Crystal & Symmetry & Case & Method & Remark & Result \\
\hline
Rb2Na2Pb4SbAs3 & Cm & - & DFT-HSE06 & - & hole mass (harmonic mean over directions) 0.387 m_e; energy of mixing from RbNaPb2As2 and RbNaPb2Sb2 in the P3m1 structure 3.846 meV/atom \\
Sc$_2$Zr$_2$O$_7$ & #12 & (010) face, 8.9 Å film & HLE17 & - & calculated smallest direct gap 4.089 eV \\
CuAl2-type FeSn$_2$ & - & - & PBEsol+DMFT & not the ground state & largest lasting moment of a d shell in the paramagnet 1.465 μB; largest instantaneous moment of a d shell 2.158 μB; mass enhancement of the quasiparticles 3.986 \\
CaIn$_3$ & #194 & neutral Ca-on-In antisite defect (Ca$_{\mathrm{In}}$), 24-atom cell, Ca-rich & DFT (LDA) & doubtful: it includes the strain energy of another functional's geometry & formation energy -0.89 eV \\